{"compound": "CsKSe", "space_group": "P4_2/mmc", "method": "DFT-PBEsol", "remark": "without LO-TO splitting", "top optical phonon [cm⁻¹]": 117}
{"compound": "ZnMoN2", "space_group": "P6_3/mmc", "method": "SOGGA11", "hole mass (harmonic mean over directions) [m_e]": 0.757}
{"compound": "LuYTa2O8", "space_group": "P2", "method": "DFT-PBEsol", "volume [Å³ per atom]": 11.9}
{"compound": "LaYO4", "space_group": "P1", "method": "r²SCAN0", "remark": "doubtful: it includes the strain energy of another functional's geometry", "energy of mixing from LaO2 and YO2 in the Amm2 structure [meV/atom]": 14.30}
{"compound": "KY2F7", "space_group": "Cmmm", "method": "SevenNet-0+D3(BJ) (machine-learned potential)", "energy of formation [eV per atom]": -3.88}
{"compound": "AgZn2GaS4", "space_group": "I-42m", "method": "hybrid DFT (HSE06)", "energy of formation [eV per atom]": -0.78}
{"compound": "Ag2N2C2SO", "space_group": "Pm", "method": "r²SCAN+D3(BJ)", "energy of formation [eV per atom]": -0.01}
{"compound": "Zn4Se3Te", "space_group": "Pmm2", "method": "r²SCAN+rVV10", "volume [Å³ per atom]": 23.7}